HSE06+D3(BJ) gives a sheet of AsSbSTe2 (+3.2% biaxial strain in its plane) a calculated band gap of 1.12 eV.
HSE06@PBE predicts that CaAl2HfO6 (I-42m, #121) has a calculated band gap of 4.99 eV.
GGA-PBEsol predicts that KF (Fm-3m) has a calculated band gap of 6.13 eV. Measurements on it find a band gap of 10.7 eV (rocksalt).
r²SCAN predicts that HfZrNb2O8 (Cm, #8) has a calculated band gap of 0.00 eV.
DFT-LDA gives PdNiGe2 (P2_1/m, #11) ((001)-plane biaxial strain: -3%) a calculated band gap of 0.00 eV.
HSE06@PBE gives Na2ZnSnO4 (C222_1, #20) (with the lattice vectors of Na2ZnGeO4) a calculated band gap of 3.60 eV.
GGA-PBE predicts that Ti2NbN3 (C2/m, #12) ((001)-plane biaxial strain: -2%) has a calculated band gap of 0.00 eV.
RPBE gives Al2AsSb (R3m, #160) (+2% biaxial strain parallel to (11-20), zero out-of-plane strain) a calculated band gap of 0.22 eV.
r²SCAN predicts that Ba4Bi3 (I-43d) (+1.5% biaxial strain in the (111) plane, other dimensions held) has a calculated band gap of 0.00 eV.
HSE06@PBE gives HfPtS2Se2 (Pm, #6) a calculated band gap of 0.86 eV.
SCAN predicts that GeSnO2 (P4mm) has a calculated band gap of 0.89 eV.
DFT-LDA predicts that ZrMo3N4 (Cmmm, #65) has a calculated band gap of 0.00 eV.
GGA-PBE gives CaMgZn4As4 (P2/m, #10) ([100]–[010] shear strain: +2.25%) (remark: doubtful: the gap is so narrow that the bands may be crossed or inverted) a calculated band gap of 0.11 eV.
PW91 predicts that SrSnTi2O6 (P4/mmm) (at 4 GPa) has a calculated band gap of 1.50 eV.
HSE06@PBE predicts that MgLaYO4 (I4mm, #107) has a calculated band gap of 4.52 eV.
rev-vdW-DF2 predicts that SbOCl3 (P4_2/mnm, #136) (under 1.5 GPa pressure) has a calculated band gap of 1.23 eV.
HSE gives RbOH (P2_1/m, #11) ((010)-plane biaxial strain: +1.5%) a calculated band gap of 4.89 eV.
PW91 predicts that Cd2AsCl (P3m1) (+2.4% biaxial strain in the (0001) plane, other dimensions held) has a calculated band gap of 0.00 eV.
GGA-PBE predicts that Ca2TiCrO6 (P4/mmm, #123) has a calculated band gap of 0.00 eV.
GGA-PBEsol predicts that AgCuCl2 (R-3m, #166) (under 4 GPa pressure) (remark: doubtful: the gap is so narrow that the bands may be crossed or inverted) has a calculated band gap of 0.13 eV.
HSE06@PBE gives InGaPAs (Pm) (-1.5% biaxial strain in the (100) plane) a calculated band gap of 1.09 eV.
GLLB-SC gives Al3P2As (P3m1) (+1% uniaxial strain along [0001]) a calculated band gap of 2.34 eV.
revTPSS predicts that KPd2O3 (R-3m, #166) has a calculated band gap of 0.46 eV.
HSE03 predicts that BaSrZrPbO6 (Pmmm, #47) has a calculated band gap of 2.88 eV.
GGA-PBEsol predicts that In2CdMnCl6 (R3, #146) has a calculated band gap of 1.74 eV.
GW (G0W0@LDA) predicts that CaMg2PBi (P3m1) (+2.4% biaxial strain in the (11-20) plane) has a calculated band gap of 0.71 eV.
PBE+D3 gives CdBiO2Cl (P2_1/m, #11) (uniaxial strain ∥ [001]: -1%) a calculated band gap of 2.89 eV.
HSE06@PBE predicts that cubic K3Sb (Fm-3m, #225) (under 4 GPa pressure) has a calculated band gap of 2.60 eV. Experiment gives K3Sb (cubic, Fm-3m) a band gap of 1.4 eV (p-type).
HSE06@PBE gives h-BN (+1% biaxial strain parallel to (0001), zero out-of-plane strain) a calculated band gap of 4.72 eV. Measurements on unstrained BN (hexagonal, P63/mmc) find a band gap of 5.9 eV.
HSE gives NaTaS3 (R3c) a calculated band gap of 1.42 eV.
GGA-PBEsol predicts that SnSiC2 (P3m1) has a calculated band gap of 1.17 eV.
GGA-PBEsol gives HfZrO4 (Pmmn, #59) ((001)-plane biaxial strain: -1.5%) a calculated band gap of 4.25 eV.